Simulation summary

Crystal	Symmetry	Method	Result
Y2AgP2O	C2/m	r2SCAN meta-GGA	stiffness coefficient c11 122 GPa; stiffness coefficient c12 59.2 GPa; stiffness coefficient c13 50.7 GPa; stiffness coefficient c22 180 GPa; stiffness coefficient c23 74.6 GPa; stiffness coefficient c33 217 GPa
BaSmTcN4	P2_1/m	r2SCAN meta-GGA	volume 17.8 Å^3/atom
KYVBr6	P-31c	r²SCAN+U+rVV10	site-projected magnetic moment of V 2.60 Bohr magnetons
NaPu(SO4)2	I-4	r2SCAN meta-GGA	shortest S–O distance 1.48 Å; shortest Pu–O distance 2.50 Å; shortest Na–O distance 2.52 Å